| Formula | Symmetry | Case | Functional | Remark | Result |
|---|---|---|---|---|---|
| Ta2WMoC4 | P3m1 | Hf substituting for Ta (site 1 of 2), 1 in 8 | DFT-LDA | - | electronic density of states near the Fermi level (within about 0.4 eV) 0.508 states/eV per atom |
| TaNbRu5Co | P4/mmm | - | GGA-PBEsol | - | electronic density of states near the Fermi level (within about 0.4 eV) 1.105 states/eV per atom |
| Hf4ZnInN2 | P-6m2 | neutral Hf-on-In antisite defect, calculated in a cell of 32 atoms | r²SCAN+SOC | - | electronic density of states near the Fermi level (within about 0.4 eV) 0.401 states/eV per atom |
| IrO2 | Pa-3 | - | r2SCAN meta-GGA | doubtful: the average over energy may be far from the value at the Fermi level itself, and can even change the other way | electronic density of states near the Fermi level (within about 0.4 eV) 0.624 states/eV per atom |
| CaPdIn | P31m | Au-on-Pd substitution (next to 3 Ca and 6 In), site fraction 1/9 | HSE06 hybrid DFT | - | electronic density of states near the Fermi level (within about 0.4 eV) 0.403 states/eV per atom |
| CaPd12Sn3 | P4/mmm | - | GGA-PBEsol | - | electronic density of states near the Fermi level (within about 0.4 eV) 0.561 states/eV per atom |
| Cu3Au-type Pt3In | - | Al-on-Pt substitution, site fraction 1/24 | r2SCAN meta-GGA | - | electronic density of states near the Fermi level (within about 0.4 eV) 0.521 states/eV per atom |
| Nb4AuZnC2 | P-6m2 | neutral Nb-on-Au antisite defect, calculated in a cell of 32 atoms | HSE06 hybrid DFT | - | electronic density of states near the Fermi level (within about 0.4 eV) 0.442 states/eV per atom |
| FePt6Ni5 | Cmmm | - | r2SCAN meta-GGA | - | electronic density of states near the Fermi level (within about 0.4 eV) 0.874 states/eV per atom; spin polarisation in the vicinity of the Fermi level -57.04 %; maximum local spin moment 3.426 μB |
| D022 titanium trialuminide | I4/mmm | As-on-Al substitution (site 1 of 2), site fraction 1/27 | HSE06 hybrid DFT | - | electronic density of states near the Fermi level (within about 0.4 eV) 0.287 states/eV per atom |
| TiCu3Al2 | P6_3/mmc | - | HSE06 hybrid DFT | - | electronic density of states near the Fermi level (within about 0.4 eV) 0.368 states/eV per atom |
| cubic Laves phase YbCo2 | - | Ni-on-Co substitution, site fraction 1/16 | r2SCAN meta-GGA | 4f moments left out | electronic density of states near the Fermi level (within about 0.4 eV) 0.842 states/eV per atom; spin polarisation in the vicinity of the Fermi level -70.54 %; total spin moment ms of the cell 20.69 μB; maximum local spin moment 1.623 μB |